Computed values

| crystal | symmetry | theory | result | experiment |
|---|---|---|---|---|
| NiHfO3 | R3c | SevenNet-l3i5 (machine-learned potential) | lowest optical phonon at the zone centre (negative if imaginary) 127.3 cm⁻¹ | - |
| Na2SnCSbO7 | P2_1/m | DFT (PBEsol) | volume 15 Å³/atom | - |
| ThAu | Cmcm | LAK | volume 27 Å³/atom | - |
| tetragonal germania | - | DFT (r2SCAN) | theoretical band gap 1.9 eV | band gap 4.68 eV (rutile) |